perturbation theory (r2SCAN) gives orthorhombic Li$_2$PtO$_2$ (No. 71) a clamped-ion permittivity ε$_∞$ used for AMSET transport calculations of 5.0.
perturbation theory (r2SCAN) gives monoclinic CsAgTe$_3$ (No. 15) a clamped-ion permittivity ε$_∞$ used for AMSET transport calculations of 11.4.
perturbation theory (r2SCAN) predicts that CaZn2O3 (Cmc21) has a clamped-ion permittivity ε$_∞$ used for AMSET transport calculations of 3.7.
perturbation theory (r2SCAN) gives orthorhombic ordered MoTe$_{0.5}$Se$_{1.5}$ (No. 57) (temperature: 300, bands: hse06, carriers: electrons, doping: 19) a clamped-ion permittivity ε$_∞$ used for AMSET transport calculations of 13.6.